DFT results

formula; symmetry; functional; remark; result
La₂Au₄Zn₃Cd; #21; DFT-LDA; doubtful: it includes the strain energy of another functional's geometry; ΔE_f -0.52 eV per atom
Sc₄TiN₄; #87; MACE-MPA-0 (machine-learned potential); -; lowest optical phonon frequency at Γ (imaginary shown as negative) 204.6 cm-1